r²SCAN predicts that ZrLaBaN3 (space group P2_1/m) has a hull distance of 54 meV/atom, a cohesive energy of the solid of 5.82 eV/atom and a calculated density of 6.41 g/cc. r2SCAN+rVV10 predicts that SnAu2Te2 (space group R-3m) has a calculated electronic band gap E_g with SOC included of 0.00 eV. r2SCAN+U+rVV10 shifted to the HSE06 gap gives CuMn5Br12 (space group C2/m) a refractive index at 589 nm nearly parallel to a* of 1.95, an index of refraction along b at a wavelength of 589 nm of 2.01 and a refractive index at 7° from [001] at a wavelength of 589 nm of 2.28. r²SCAN predicts that Y5Mg24 (space group I-43m) has a K_0 of 42 GPa. r²SCAN predicts that Sn2Ni4Y3 (space group C2/m) has an abs. cross section per particle volume (small sphere in water, 400–700 nm) of 21 μm²/μm³ and an abs. cross section per particle volume (small sphere in water, 700–1350 nm) of 6.4 μm²/μm³. r²SCAN predicts that Pd2TaMg (space group P4/mmm) has an EFG V_zz (Mg) of 0.08 ×10²¹ V/m², a magnesium electric field gradient (EFG) asymmetry parameter of 0.00, a magnitude of the Mg quadrupole coupling constant of 0.408 MHz, a highest-frequency Mg NQR line of 0.122 MHz, an EFG V_zz (Pd) of 1.52 ×10²¹ V/m² and a palladium electric field gradient (EFG) asymmetry parameter of 0.00. HSE06 gives ZnLa4Se3 (space group I4/mmm) a calculated E_gap of 0.00 eV. r2SCAN + SOC gives GaCa5Cl5 (space group C2/m) a spin-splitting energy ΔE (VB) of 0.00 meV, a linear-in-k valence-band spin-splitting parameter of 0.00 eV Å, a conduction-electron spin splitting of 0.00 meV and a spin-splitting parameter α of the conduction band of 0.00 eV Å. r2SCAN+U gives PtFeLa2O6 (space group P-1) an occupation n_5d per Pt atom of 7.6, an occupied Pt 5d band center relative to the valence band maximum of -4.45 eV, an occupation n_2p per O atom of 4.9 and an occupied O 2p band center relative to the valence band maximum of -3.99 eV. r²SCAN gives Ga5IrSc6 (space group Cmmm) a real part ε_1 of the complex permittivity for 633 nm light of -1.0 and an optical dielectric constant (imaginary part, 633 nm) of 23. r²SCAN predicts that Sn5Zn2La5 (space group C2/m) has a N(E_F) with SOC of 0.50 per eV per atom. r²SCAN gives MoTa7 (space group C2/m) an EFG V_zz (Mo) of -2.23 ×10²¹ V/m², a molybdenum electric field gradient (EFG) asymmetry parameter of 0.61, a magnitude of the Mo quadrupole coupling constant of 1.19 MHz and a highest-frequency Mo NQR line of 0.335 MHz. r2SCAN+rVV10 predicts that Sb3SeBr4Cl3 (space group P3m1) has an E_form of -0.72 eV/atom. r²SCAN gives SnPtSr (space group P-62m) a N(E_F) with SOC of 0.44 per eV per atom. r2SCAN+U predicts that MnMgTl2F6 (space group Fm-3m) has a mean Mn spin magnetic moment including the spin polarization it induces of 5 μB. r²SCAN predicts that CaBiO3 (space group C2/c) has an occupation n_6s per Bi atom of 1.4, an occupied Bi 6s band center relative to the valence band maximum of -8.73 eV, an occupation n_6p per Bi atom of 1.2, an occupied Bi 6p band center relative to the valence band maximum of -4.25 eV, an occupation n_2p per O atom of 5.1 and an occupied O 2p band center relative to the valence band maximum of -2.51 eV.